Simulation summary

PET-OMat-S (machine-learned potential) predicts that SiSn (R3m) (-3% biaxial strain parallel to (0001)) has an energy relative to the unstrained cell of 20.67 meV/atom and a mean in-plane stress, positive in tension of -4.150 GPa.
MACE-MPA-0 (machine-learned potential) predicts that ZnCdO2 (P4/mmm) (+3.6% equibiaxial strain in (100), other strain components zero) has an energy relative to the unstrained cell of 29.09 meV/atom and a mean in-plane stress, positive in tension of 9.805 GPa.
PET-OMat-S (machine-learned potential) predicts that Rb2AgMnF6 (Fm-3m) (uniaxial strain ∥ [111]: +1.6%, transverse dimensions constant) has an energy relative to the unstrained cell of 0.866 meV/atom and a uniaxial stress, positive in tension of 1.003 GPa.
MACE-MPA-0 (machine-learned potential) gives CeC3O6H3 (R3m) (+2% equibiaxial strain in (0001), other strain components zero) an energy relative to the unstrained cell of 3.842 meV/atom and a mean in-plane stress, positive in tension of 2.742 GPa.
r2SCAN+D3(BJ) predicts that HfPtSe4 (P2/m) (+1% equibiaxial strain in (100), other strain components zero) has an energy relative to the unstrained cell of 2.053 meV/atom and a mean in-plane stress, positive in tension of 1.379 GPa.
SevenNet-0 (machine-learned potential) predicts that Sr2HfTiO6 (P4/m) (uniaxial strain ∥ [001]: -1.5%, transverse dimensions constant) has an energy relative to the unstrained cell of 3.222 meV/atom and a uniaxial stress, positive in tension of -5.338 GPa.
DFT (LDA) gives Mg2ZnO3 (P-3m1) (+2.4% biaxial strain parallel to (0001)) an energy relative to the unstrained cell of 12.46 meV/atom and a mean in-plane stress, positive in tension of 8.464 GPa.
DFT-r2SCAN gives MgZn4O5 (Cm) (+0.5% biaxial strain in the (100) plane) an energy relative to the unstrained cell of 0.347 meV/atom and a mean in-plane stress, positive in tension of 0.980 GPa.
PET-OMat-S (machine-learned potential) predicts that AgCu3Ni2Sn2 (Pmm2) (-0.75% uniaxial strain along [100]) has an energy relative to the unstrained cell of 0.204 meV/atom and a uniaxial stress, positive in tension of -0.510 GPa.
WC gives PtNiSi2 (Pmc21) (+1% uniaxial strain along [010]) (remark: doubtful: it includes the strain energy of another functional's geometry) an energy relative to the unstrained cell of 2.113 meV/atom.
DFT-PBEsol predicts that Ga2AlInAsBi3 (Cm) (uniaxial strain ε = +1% along [010]) has an energy relative to the unstrained cell of 0.449 meV/atom and a uniaxial stress, positive in tension of 0.499 GPa.
PET-OMat-S (machine-learned potential) gives a 2D sheet of HfVSe2Te2 (uniaxially strained by +2% along a shortest lattice vector, transverse dimensions unchanged) an energy relative to the unstrained cell of 2.323 meV/atom and a uniaxial stress, positive in tension of 0.919 N/m.
rigid-ion Morse (force field) gives TiSi3O8 (C2/m) (+2.25% equibiaxial strain in (010), other strain components zero) an energy relative to the unstrained cell of 14.52 meV/atom and a mean in-plane stress, positive in tension of 10.76 GPa.
Stillinger-Weber (force field) gives HgZnS2 (P3m1) (+0.8% biaxial strain in the (0001) plane) an energy relative to the unstrained cell of 1.196 meV/atom and a mean in-plane stress, positive in tension of 1.065 GPa.
PET-OMat-S (machine-learned potential) predicts that Cu2ZnSnSe4 (I-42m) (-3% uniaxial strain along [001], other dimensions held) has an energy relative to the unstrained cell of 5.195 meV/atom and a uniaxial stress, positive in tension of -2.349 GPa.
DFT-PBE predicts that In3GaP4 (P-43m) (-3% uniaxial strain along [110], other dimensions held) has an energy relative to the unstrained cell of 8.706 meV/atom and a uniaxial stress, positive in tension of -3.750 GPa.
PET-MAD-S 1.6+D3(BJ) (machine-learned potential) gives BiSbSeTe2 (Cm) (+2% biaxial strain in the (001) plane) an energy relative to the unstrained cell of 3.192 meV/atom and a mean in-plane stress, positive in tension of 0.779 GPa.
MACE-MPA-0 (machine-learned potential) predicts that SrCaSTe (R3m) (+1% uniaxial strain along [0001]) has an energy relative to the unstrained cell of 0.495 meV/atom and a uniaxial stress, positive in tension of 0.527 GPa.
SevenNet-l3i5 (machine-learned potential) predicts that HfGeW2O10 (Pmm2) (-3% equibiaxial strain in (001), other strain components zero) has an energy relative to the unstrained cell of 36.40 meV/atom and a mean in-plane stress, positive in tension of -15.26 GPa.
PET-MAD-S 1.6 (machine-learned potential) gives LaYAl2O6 (R32) (+2% equibiaxial strain in (0001), other strain components zero) an energy relative to the unstrained cell of 12.38 meV/atom and a mean in-plane stress, positive in tension of 9.068 GPa.
PET-OMat-S+D3(BJ) (machine-learned potential) gives Ga2In2AsSb3 (Pm) (-3% equibiaxial strain in (100), other strain components zero) an energy relative to the unstrained cell of 21.30 meV/atom and a mean in-plane stress, positive in tension of -4.024 GPa.
DFT-PBE predicts that a sheet of BiSb3Se2Te4 (+1% biaxial strain in its plane) has an energy relative to the unstrained cell of 1.393 meV/atom and a mean in-plane stress, positive in tension of 0.728 N/m.
GFN1-xTB (tight binding) predicts that SnSi3 (P3m1) (-1.6% biaxial strain parallel to (0001)) has an energy relative to the unstrained cell of 5.863 meV/atom and a mean in-plane stress, positive in tension of -2.463 GPa.
DFT-PBE predicts that SrLaGaO4 (I4mm) (-1.5% equibiaxial strain in (100), other strain components zero) has an energy relative to the unstrained cell of 6.637 meV/atom and a mean in-plane stress, positive in tension of -5.396 GPa.
HSEsol gives a 2D sheet of SnPtS2Se2 (in-plane strain: +1.2%, biaxial) (remark: doubtful: it includes the strain energy of another functional's geometry) an energy relative to the unstrained cell of 16.09 meV/atom.
PET-OMAD-S (machine-learned potential) gives Ga2Al4AsPSb4 (P3m1) (-2.4% biaxial strain in the (0001) plane, other dimensions held) an energy relative to the unstrained cell of 13.55 meV/atom and a mean in-plane stress, positive in tension of -3.619 GPa.
DFT (LDA) gives Cd4ZnO5 (R-3m) (+1.6% biaxial strain parallel to (0001)) an energy relative to the unstrained cell of 4.199 meV/atom and a mean in-plane stress, positive in tension of 3.413 GPa.
PET-OMat-S+D3(BJ) (machine-learned potential) predicts that I-AuBr (I41/amd) (+1% biaxial strain in the (110) plane) has an energy relative to the unstrained cell of 0.223 meV/atom and a mean in-plane stress, positive in tension of 0.125 GPa.
PET-MAD-S 1.6 (machine-learned potential) predicts that SrHfO3 (Imma) (uniaxial strain ε = +1% along [100]) has an energy relative to the unstrained cell of 1.008 meV/atom and a uniaxial stress, positive in tension of 2.382 GPa.
DFT-r2SCAN gives MnAl (Pm-3m) (applied [110]–[001] shear of +3%) (remark: doubtful) an energy relative to the unstrained cell of 4.928 meV/atom and a shear stress of 3.582 GPa.
PET-OMat-S (machine-learned potential) gives VN (P6_3/mmc) (-1% biaxial strain parallel to (0001)) an energy relative to the unstrained cell of 3.754 meV/atom and a mean in-plane stress, positive in tension of -7.163 GPa.
CHGNet 0.3.0 (machine-learned potential) gives a sheet of C (-1% biaxial strain in its plane) an energy relative to the unstrained cell of 6.257 meV/atom and a mean in-plane stress, positive in tension of -3.866 N/m.